Calculated properties

Zr3SiC in Cmcm, (011) surface by r2SCAN -> workfunction 3.6 eV
Pt₂Ca₃Si₂(100) surface in Pbcm by r2SCAN -> workfunction 2.7 eV
Al₂GaFe₃(11-22) surface in P6₃/mmc by r2SCAN -> workfunction 4.3 eV
Ru₃V₂Si(010) surface in Cmmm by r2SCAN -> workfunction 4.4 eV